When SbAlSe3 (space group R3m, #160) is calculated with rVV10, the me* is 0.27 m_0.
When CsHgInCl6 (space group P312) is calculated with DFT (LDA), the me* is 0.52 m_0.
We ran DFT-PBEsol on AuLiO2 (space group C2/m, #12) and found that its me* is 0.59 m_0.
We ran BEEF-vdW on SrLi4As2 (space group R-3m, #166) and found that its me* is 0.40 m_0.
We ran AM05 on GaInAlBAs4 (space group Pm, #6) (remark: doubtful) and found that its me* is 0.20 m_0.
When SbAsOS2 (space group Cmc21, #36) is calculated with BEEF-vdW (remark: doubtful: it relaxed to a cell whose proportions differ from the given one's by over 8%), the me* is 0.37 m_0.
We ran r2SCAN+D4 on Bi2Sb4O8Se (space group P-1) and found that its me* is 0.60 m_0.
We ran DFT (r2SCAN) on GeAlGaO4 (space group Cc) (remark: doubtful) and found that its me* is 1.01 m_0.
We ran hybrid DFT (HSE06) on InRb2CsBrCl3 (space group Pm, #6) and found that its me* is 0.70 m_0.
When Hf2N2Te (space group Immm, #71) is calculated with DFT (r2SCAN) (remark: doubtful), the me* is 0.39 m_0.
When Sr4Te2BrCl3 (space group Cm) is calculated with r2SCAN+D3(BJ) (remark: doubtful), the me* is 0.52 m_0.
When YSc2InN4 (space group Cmmm) is calculated with revTPSS, the me* is 0.29 m_0.
We ran PBEsol+D3(BJ) on AlSnSe3 (space group P-31m) (remark: doubtful: the gap is so narrow that the bands may be inverted) and found that its me* is 0.33 m_0.
When CsLiNiF6 (space group P312) is calculated with SCAN, the me* is 5.81 m_0.
We ran hybrid DFT (HSE06) on Cd2ZnBe3S4Se2 (space group P1, #1) and found that its me* is 0.27 m_0.
We ran PBEsol+D3(BJ)+U on C2MgN2S2 (space group P21/c, #14) and found that its me* is 1.20 m_0.
We ran DFT-PBEsol on CdAg2SiSe4 (space group I-42m, #121) and found that its me* is 0.06 m_0.
We ran DFT (LDA) on NaAsTe2 (space group R3m, #160) and found that its me* is 0.11 m_0.
When BeNaAs (space group P4/nmm, #129) is calculated with rSCAN (remark: doubtful), the me* is 0.47 m_0.
We ran LDA+U on ordered VI0.75Br1.25 (space group Cm, #8) (remark: not the ground state; doubtful) and found that its me* is 2.94 m_0.
We ran hybrid DFT (HSE06) on ScInK2S4 (space group P-3m1, #164) and found that its me* is 0.84 m_0.
We ran DFT (r2SCAN) on GaScCdSe2Te2 (space group C2, #5) and found that its me* is 0.65 m_0.
When LiZnAs (lithium zinc arsenide) (space group P4/nmm, #129) is calculated with DFT (LDA), the me* is 0.39 m_0.
We ran r2SCAN+D3(BJ)-ATM on Mg3BeS3Se (space group R3m, #160) (remark: doubtful) and found that its me* is 0.42 m_0.
When KGeH3 (space group P21/m) is calculated with PBEsol+D3(BJ), the me* is 0.63 m_0.
We ran DFT (LDA) on LaCaAsTe (space group R3m, #160) and found that its me* is 0.32 m_0.
We ran DFT (r2SCAN) on Ga3InBNP4 (space group Cm, #8) and found that its me* is 0.38 m_0.
When SrSF6 (space group C2) is calculated with WC, the me* is 2.72 m_0.
We ran r2SCAN+D3(BJ) on Ga2CuAuSe4 (space group I-4, #82) (remark: doubtful: the gap is so narrow that the bands may be inverted) and found that its me* is 0.04 m_0.
When CdYCsI6 (space group P312, #149) is calculated with DFT-PBEsol, the me* is 0.64 m_0.
When YNbO4 (yttrium niobate) (space group C2/m, #12) is calculated with GAM, the me* is 1.34 m_0.
When SrTlBr3 (space group R3c, #161) is calculated with DFT (r2SCAN), the me* is 1.11 m_0.